| Crystal | Symmetry | Case | Functional | Remark | Result |
|---|---|---|---|---|---|
| In₃AlO₆ | R3 | - | HSE06@PBE | - | calculated E_g^dir 3.201 eV |
| ZrTiSe₄ | I4̄m2 | +3% uniaxial deformation along [100] | DFT (r2SCAN) | doubtful | DOS within ~0.2 eV of E_F 0.117 states/eV per atom |
| PbCdSeTe | R3m | -1.5% uniaxial deformation along [112̄0] | DFT (LDA) | - | volume per atom 26.6 Å^3/atom |
| PbSiN₂ | P3m1 | +1% (0001) biaxial strain | PBE+D3(BJ) | doubtful | CBM effective mass 0.60 m₀ |